Calculated properties

When CaHfO2S in P4/mmm (at 9 GPa) is calculated with SevenNet-l3i5 (machine-learned potential), the atomic volume is 15.9 Å³ per atom. When ZrSi2O6 in C222 is calculated with PET-MAD-S 1.6 (machine-learned potential), the atomic volume is 17.0 Å³ per atom. We ran rev-vdW-DF2 on ordered In0.5Ga0.5N in P3m1, trigonal and found that its atomic volume is 13.7 Å³ per atom. When ordered Sb2S1.5Te1.5 in C2/m, monoclinic (+1% biaxial strain parallel to (001)) is calculated with MACE-MPA-0+D3(BJ) (machine-learned potential), the atomic volume is 29.0 Å³ per atom. We ran SevenNet-l3i5+D3(BJ) (machine-learned potential) on 3R-MoSSe in R3m, rhombohedral (ε_[11-20] = +3%, uniaxial) and found that its atomic volume is 18.5 Å³ per atom. We ran SevenNet-0 (machine-learned potential) on Ba2MnReSb4 in I-4m2, tetragonal (ε_[110] = +0.75%, uniaxial) and found that its atomic volume is 30.1 Å³ per atom. We ran DFT-PBE on Ga8N5P3 in P3m1 and found that its atomic volume is 14.9 Å³ per atom. We ran DFT-PBE on ordered BaZr0.5Hf0.5O3 in P4/mmm, tetragonal and found that its atomic volume is 15.0 Å³ per atom.